First-principles data

Experiment gives CoF3 (rhombohedral VF3 type, R-3c) an ordered moment of 4.4 μB (for Co, neutron diffraction). At the r²SCAN+rVV10 level, CoF3 (Imma, no. 74) shows a largest atom-resolved magnetic moment of 3.03 μ_B, a saturation magnetic polarisation Js of 0.00 T and a min(E_non-FM) − EFM of -87 meV per magnetic atom. At the r²SCAN+rVV10 level, CsCoCrSe3 (Cmcm) shows a largest atom-resolved magnetic moment of 3.03 μ_B, a saturation magnetic polarisation Js of 0.00 T, an abs(P(EF)) of 0.0 % and a min(E_non-FM) − EFM of -73.3 meV per magnetic atom. According to r²SCAN+U, Rb2NiPdF6 (I4/mmm) has a largest atom-resolved magnetic moment of 1.70 μ_B, a saturation magnetic polarisation Js of 0.00 T and a min(E_non-FM) − EFM of -15 meV per magnetic atom. At the r²SCAN+rVV10 level, MnSI (Pmmn, no. 59) shows a largest atom-resolved magnetic moment of 3.85 μ_B, a saturation magnetic polarisation Js of 0.59 T, an abs(P(EF)) of 100 % and a min(E_non-FM) − EFM of 12 meV per magnetic atom. According to r²SCAN, CdAu2Gd2 (P4/mbm, no. 127) has a largest atom-resolved magnetic moment of 7.14 μ_B, a saturation magnetic polarisation Js of 1.47 T, an abs(P(EF)) of 4 % and a min(E_non-FM) − EFM of 5 meV per magnetic atom. According to r²SCAN+rVV10, N2H8CoCl6 (I4/m, no. 87) has a largest atom-resolved magnetic moment of 0.98 μ_B, a saturation magnetic polarisation Js of 0.00 T and a min(E_non-FM) − EFM of -2 meV per magnetic atom. At the r²SCAN level, AgCuFeF6 (C2) shows a largest atom-resolved magnetic moment of 3.94 μ_B and a saturation magnetic polarisation Js of 0.38 T. According to r²SCAN+U, MoAg2KF6 (R-3, no. 148) (remark: the magnetic order is undecided) has a largest atom-resolved magnetic moment of 1.76 μ_B, a saturation magnetic polarisation Js of 0.21 T and a min(E_non-FM) − EFM of 0.2 meV per magnetic atom.